DFT results

Calculations on the neutral nickel vacancy (V_Ni) in W2NiRu [I4/mmm] with r2SCAN yield a change of the net moment by a vacancy of 0.00 μB.
Calculations on Ag11V4O16 [P1] with r2SCAN+U yield a magnetic moment of 0.01 μB/atom.
With HSE06, we obtain for CuMg8Ni15O24 [Cm] a density of 5.76 g/cm³ and an energy above competing phases of 12 meV/atom.
Calculations on Pt3Si [Pnma] with PBEsol yield a shear modulus of 51 GPa and a Young's modulus of 142 GPa.
Calculations on a (100)-oriented Zn2Be3Si5N10 surface [Pc] with r2SCAN yield a surface energy of 2.32 J/m2.
With r2SCAN, we obtain for Li2Zn5As4 [P-42m] a volume of 18.4 Å³/atom.
With r2SCAN, we obtain for IrV3O9 [P-31c] a magnetic moment of 0.00 μB/atom.
With r2SCAN, we obtain for Ca2HfZrO6 [R3] a formation energy of -3.63 eV/atom.